DFT results

crystal; space group; case; method; remark; result
zinc-blende GaAs; F-43m; (Mg_Ga–S_As) defect complex, in the q = 0 charge state; r²SCAN; -; "Ga Bader charge averaged over 3 atoms located 3.0 Å from the center of the defect 0.75 e; As Bader charge averaged over 3 atoms located 3.2 Å from the center of the defect -0.93 e; As Bader charge averaged over 5 atoms located 4.1 Å from the center of the defect -0.67 e; Ga Bader charge averaged over 2 atoms located 4.3 Å from the center of the defect 0.67 e; As Bader charge averaged over 3 atoms located 4.9 Å from the center of the defect -0.66 e"
TiSi2; Cmcm; gallium diffusing by the vacancy mechanism, substituting for Si, with an Si vacancy partner, cell setting a < c < b; r²SCAN; -; "Bader charge of Ga in the lowest-energy configuration -0.20 e; magnetic moment of Ga in the lowest-energy state 0 μB; relaxation volume in the lowest-energy state -0.9 Å3; shortest Ga–Si interatomic distance in the most stable configuration 2.53 Å; shortest Ga–Ti interatomic distance in the most stable configuration 2.69 Å"
monoclinic Ga2O3; -; point defect Cr_Ga, charge +3, on the Ga site with 4 O at 1.84 to 1.87 Å, atom: Ga with 4 O at 1.81 to 1.98 Å, 3.1 Å from the defect; r²SCAN; -; "net Bader charge on Ga in the ground state 1.92 e; change in Ga Bader charge relative to the perfect crystal 0.01 e"
wurtzite GaN; P6_3mc; (As_N–Be_Ga) defect complex, charge -1, atom: Ga with 3 N at 1.94 to 1.95 Å and 1 As at 2.26 Å, 2.3 Å from the defect; r²SCAN; -; "net Bader charge on Ga in the ground state 1.37 e; change in Ga Bader charge relative to the perfect crystal -0.24 e"
TiN; Fm-3m; Ga migration by the interstitial mechanism; r²SCAN; -; "Bader charge of Ga in the lowest-energy configuration 1.32 e; magnetic moment of Ga in the lowest-energy state 0 μB; relaxation volume in the lowest-energy state 20.9 Å3; shortest Ga–N interatomic distance in the most stable configuration 1.87 Å; shortest Ga–Ti interatomic distance in the most stable configuration 2.28 Å"
4H-SiC; P63mc; Be on Si's site next to Ga on Si's site, 4H polytype, charge -1, on the Si site with 4 C at 1.89 to 1.90 Å, atom: Ga with 4 C at 1.98 to 2.06 Å, part of the defect; r²SCAN; the ground state's spin is unsure; net Bader charge on Ga in the ground state 1.23 e
diamond-cubic Ge; Fd-3m; (Ga_Ge–Li_i) defect complex, at the measured lattice, charge 0, atom: Ga with 4 Ge at 2.39 to 2.48 Å and 1 Li at 2.49 Å, part of the defect; r²SCAN; -; net Bader charge on Ga in the ground state 0.22 e
Ga on Pd's site in amorphous Pd80Si20; -; mean over sites; r²SCAN; a learned potential made the glass; "net Bader charge of Ga 0.65 e; Ga Bader volume 11.8 Å3; magnetic moment per Ga atom 0 μB; d_min(Ga–X), X = any neighbouring atom 2.52 Å"
zinc-blende GaP; F-43m; (N_P–Vac_P) defect complex, charge +1, atom: Ga with 1 N at 1.96 Å and 2 P at 2.34 Å, 2.0 Å from the defect; r²SCAN; -; "net Bader charge on Ga in the ground state 0.94 e; change in Ga Bader charge relative to the perfect crystal 0.14 e"